{"formula": "thermal ALD of TiSi2 on Si/Ti-terminated C54-TiSi2(131) (axes a < b < c) from Ti(N(CH3)2)2Cl2, then Si2Cl6, then H2", "case": "doses: 10 Pa for 2 s then 100 Pa for 10 s then 100 Pa for 10 s, with 5 s purges", "xc": "a mean-field microkinetic model on RPBE//rev-vdW-DF2 (worse than guessing on published processes)", "remark": "this model missed its lab check; growth from the precursor alone may be false; the model has no sink for the precursor's carbon, so any that stays limits growth; saturation is unsure, as dense layers rebuild the surface; no growth of TiSi2; that may be false, as this functional puts deposition too far uphill; not yet steady", "net Si atom uptake per ALD cycle at 400 °C [atoms/nm²]": 0.011, "net Ti atom uptake per ALD cycle at 400 °C [atoms/nm²]": 0.044}